Computed values

Task: estimate the PBEsol result for AgMg<sub>2</sub>GaSe<sub>4</sub> in No. 121.
Answer: elastic Debye temperature 217.8 K

Q: What does PBEsol give for HfRe in No. 221?
A: The elastic Debye temperature is 286.6 K.

Q: What does PBEsol give for CrAlCl6 in R-3?
A: The elastic Debye temperature is 405.1 K.

Q: What does PBEsol give for ZnSiO<sub>3</sub> in No. 38?
A: The elastic Debye temperature is 493.8 K.

Q: What does PBEsol give for Ti<sub>3</sub>MoIr<sub>2</sub> in No. 65?
A: The elastic Debye temperature is 401.0 K.

Q: What does HSE06 give for BeZn<sub>4</sub>S<sub>5</sub> in No. 119?
A: The elastic Debye temperature is 399.4 K.

Task: estimate the PBEsol result for Ta<sub>3</sub>Al<sub>2</sub>Si<sub>4</sub> in No. 5.
Answer: elastic Debye temperature 512.1 K

Task: estimate the PET-MAD-S 1.6 (machine-learned potential) result for ordered InSb<sub>0.75</sub>P<sub>0.25</sub> in No. 8.
Answer: elastic Debye temperature 204.8 K